Computed values

DFT-r2SCAN predicts that an H atom (of a hydroxyl; nearest O at 0.975 and 1.90 Å; its O has Zn at 1.97 Å (which has 4 O), In at 2.22 Å (5 O), In at 2.46 Å (3 O)) at interstitial H (charge -1; as a hydroxyl; nearest metals Zn at 2.5 Å, In at 2.5 Å, In at 2.6 Å, Zn at 2.6 Å and In at 3.6 Å) in a-InGaZnO4 at a low density of 5.24 g/cm³ (remark: such values missed their lab check, which had only other elements; a learned potential made the glass; metals trap two of the electrons, and in HSE06 such forms are almost never as stable as charge +1; includes a lasting rearrangement of the glass) has a ²H quadrupole coupling constant C_Q of 0.265 MHz and an EFG asymmetry parameter η of 0.05.
DFT-r2SCAN gives an H atom (neighbours Zn at 1.64 Å (which has 3 O), Zn at 1.85 Å (4 O); nearest O at 2.53 and 2.61 Å) at interstitial H (charge -1; as H on metal; nearest metals Zn at 1.6 Å, Zn at 1.9 Å, Zn at 2.6 Å, Ga at 2.8 Å and Zn at 3.2 Å) in non-crystalline In–Ga–Zn oxide with [In]:[Ga]:[Zn] = 1:1:2 (remark: such values missed their lab check, which had only other elements; a learned potential made the glass; usually not the lowest form at this charge) a ²H quadrupole coupling constant C_Q of 0.044 MHz and an EFG asymmetry parameter η of 0.72.
DFT-r2SCAN gives an H atom (of a hydroxyl; nearest O at 0.997 and 1.78 Å; its O has In at 2.10 Å (which has 5 O), In at 2.17 Å (5 O), In at 2.27 Å (6 O)) at interstitial H (charge +1; as a hydroxyl; nearest metals In at 2.4 Å, In at 2.5 Å, Ga at 2.6 Å, In at 2.8 Å and In at 3.0 Å) in non-crystalline In–Ga–Zn oxide with [In]:[Ga]:[Zn] = 2:1:1 (remark: such values missed their lab check, which had only other elements; a learned potential made the glass) a ²H quadrupole coupling constant C_Q of 0.201 MHz and an EFG asymmetry parameter η of 0.10.
DFT-r2SCAN gives an H atom (of a hydroxyl; nearest O at 0.995 and 1.71 Å; its O has Zn at 1.95 Å (which has 4 O), Zn at 2.04 Å (2 O), Zn at 2.08 Å (5 O)) at interstitial H (charge -1; as a hydroxyl; nearest metals Zn at 2.4 Å, Zn at 2.5 Å, Zn at 2.6 Å, Zn at 2.8 Å and Ga at 2.8 Å) in amorphous ternary oxide containing gallium and zinc in a mole ratio of 2 to 1 (remark: such values missed their lab check, which had only other elements; a learned potential made the glass; metals trap two of the electrons, and in HSE06 such forms are almost never as stable as charge +1; includes a lasting rearrangement of the glass) a ²H quadrupole coupling constant C_Q of 0.206 MHz and an EFG asymmetry parameter η of 0.01.
DFT-r2SCAN predicts that an H atom (neighbours Zn at 1.61 Å (which has 4 O), In at 2.05 Å (5 O); nearest O at 2.49 and 2.54 Å) at an O vacancy holding one H (charge -1; as H on metal; the missing O was bonded to 3 In and 1 Zn; nearest metals In at 1.9 Å, In at 2.2 Å, In at 2.2 Å, In at 2.4 Å and Zn at 2.9 Å) in non-crystalline In–Ga–Zn oxide with [In]:[Ga]:[Zn] = 4:2:3 (remark: such values missed their lab check, which had only other elements; a learned potential made the glass; it may ionize in a larger cell; metals trap two of the electrons, and in HSE06 such forms are almost never as stable as charge +1) has a ²H quadrupole coupling constant C_Q of 0.064 MHz and an EFG asymmetry parameter η of 0.11.
LAK on r2SCAN geometries predicts that an H atom (neighbours Ga at 1.59 Å (which has 3 O); nearest O at 2.54 and 2.71 Å) at interstitial H (charge -1; as H on metal; nearest metals Ga at 1.6 Å, Ga at 2.3 Å, Zn at 2.6 Å, Zn at 3.1 Å and Zn at 3.3 Å) in non-crystalline In–Ga–Zn oxide with [In]:[Ga]:[Zn] = 1:3:6 (remark: such values missed their lab check, which had only other elements; a learned potential made the glass; usually not the lowest form at this charge) has a ²H quadrupole coupling constant C_Q of 0.078 MHz and an EFG asymmetry parameter η of 0.07.
DFT-r2SCAN gives an H atom (neighbours Ga at 1.60 Å (which has 3 O), In at 2.21 Å (5 O); nearest O at 2.56 and 2.66 Å) at an O vacancy holding one H (charge -1; as H on metal; the missing O was bonded to 1 In, 1 Ga and 1 Zn; nearest metals Ga at 2.0 Å, In at 2.1 Å, Zn at 2.4 Å, In at 3.2 Å and Zn at 3.5 Å) in non-crystalline In–Ga–Zn oxide with [In]:[Ga]:[Zn] = 1:1:4 (remark: such values missed their lab check, which had only other elements; a learned potential made the glass; it may ionize in a larger cell; metals trap two of the electrons, and in HSE06 such forms are almost never as stable as charge +1) a ²H quadrupole coupling constant C_Q of 0.061 MHz and an EFG asymmetry parameter η of 0.32.
HSE06 on r2SCAN geometries predicts that an H atom (of a hydroxyl; nearest O at 0.966 and 2.52 Å; its O has In at 2.21 Å (which has 5 O), In at 2.26 Å (6 O), In at 2.37 Å (6 O)) at interstitial H (charge +1; as a hydroxyl; nearest metals Ga at 2.7 Å, In at 2.8 Å, In at 2.8 Å, In at 2.8 Å and Zn at 2.9 Å) in non-crystalline In–Ga–Zn oxide with [In]:[Ga]:[Zn] = 3:1:2 (remark: such values missed their lab check, which had only other elements; a learned potential made the glass; includes a lasting rearrangement of the glass) has a ²H quadrupole coupling constant C_Q of 0.306 MHz and an EFG asymmetry parameter η of 0.01.
DFT-r2SCAN predicts that an H atom (neighbours In at 1.70 Å (which has 4 O), In at 2.28 Å (3 O); nearest O at 2.50 and 2.61 Å) at an O vacancy holding one H (charge -1; as H on metal; the missing O was bonded to 4 In; nearest metals In at 1.9 Å, In at 2.1 Å, In at 2.3 Å, In at 2.6 Å and Zn at 3.1 Å) in amorphous ternary oxide containing indium and zinc in a mole ratio of 1 to 1 (remark: such values missed their lab check, which had only other elements; a learned potential made the glass; it may ionize in a larger cell; metals trap two of the electrons, and in HSE06 such forms are almost never as stable as charge +1) has a ²H quadrupole coupling constant C_Q of 0.069 MHz and an EFG asymmetry parameter η of 0.09.
DFT-r2SCAN predicts that an H atom (of a hydroxyl; nearest O at 0.985 and 1.95 Å; its O has Zn at 2.08 Å (which has 4 O), In at 2.18 Å (5 O), In at 2.35 Å (6 O)) at interstitial H (charge +1; as a hydroxyl; nearest metals In at 2.5 Å, In at 2.7 Å, Zn at 2.7 Å, In at 2.9 Å and In at 3.1 Å) in non-crystalline In–Ga–Zn oxide with [In]:[Ga]:[Zn] = 10:1:1 (remark: such values missed their lab check, which had only other elements; a learned potential made the glass) has a ²H quadrupole coupling constant C_Q of 0.239 MHz and an EFG asymmetry parameter η of 0.04.
DFT-r2SCAN predicts that an H atom (neighbours Ga at 1.58 Å (which has 3 O), Ga at 1.98 Å (4 O); nearest O at 2.35 and 2.54 Å) at an O vacancy holding one H (charge -1; as H on metal; the missing O was bonded to 3 Ga; nearest metals Ga at 1.4 Å, Zn at 2.0 Å, Ga at 2.3 Å, Zn at 3.0 Å and Ga at 3.2 Å) in non-crystalline In–Ga–Zn oxide with [In]:[Ga]:[Zn] = 1:2:1 (remark: such values missed their lab check, which had only other elements; a learned potential made the glass; metals trap two of the electrons, and in HSE06 such forms are almost never as stable as charge +1) has a ²H quadrupole coupling constant C_Q of 0.071 MHz and an EFG asymmetry parameter η of 0.32.
HSE06 on r2SCAN geometries gives an H atom (of a hydroxyl; nearest O at 0.972 and 2.46 Å; its O has In at 2.21 Å (which has 5 O), In at 2.22 Å (5 O), In at 2.28 Å (5 O)) at an O vacancy holding two H (charge +2; as one H on metal and a hydroxyl; the missing O was bonded to 4 In; nearest metals In at 2.1 Å, In at 2.5 Å, In at 2.8 Å, In at 2.9 Å and In at 3.5 Å) in amorphous In2O3 (remark: such values missed their lab check, which had only other elements; a learned potential made the glass) a ²H quadrupole coupling constant C_Q of 0.285 MHz and an EFG asymmetry parameter η of 0.00.